crystal	symmetry	functional	remark	energy of mixing from YC2 and LaC2 in the I4/mmm structure [meV/atom]
LaY3C8	Immm	TPSS	doubtful: it includes the strain energy of another functional's geometry	28.61